(111) surface of TiN with a full NH overlayer where the next nitrogen layer would lie, C atom (in CO2; bonded to 2 O, and to N of the surface) of reacted CO2 (turned into CHNO2 (with NH from the slab, on Ti)), coverage 1.08 per nm²
functional: r2SCAN on r2SCAN+rVV10 geometries
remark: an idealized termination; other products may be lower
Bader charge on C in the ground state: 1.96 e
Bader charge on C in the core-hole state, including the charge of the hole: 0.57 e
ΔN$_{Bader}$ of the adsorbate (core-hole state minus ground state, overestimates charge transfer): 1.37